{"compound": "monoclinic HfO2", "space_group": "P21/c", "system": "Lu on Hf's site next to Zr on Hf's site, charge 0, spin 1/2, about C1 symmetry, nucleus: O with 3 Hf at 2.04 to 2.17 Å, 2.7 Å from the atom with the most spin", "method": "r2SCAN on HSE06 geometries", "remark": "in a test radical the isotropic part was over 25% off the all-electron value", "Fermi contact hyperfine coupling a_iso of ¹⁷O [MHz]": -15.0, "electron–nuclear dipolar coupling constant T for ¹⁷O (A∥ = A_iso + 2T) [MHz]": -15.3}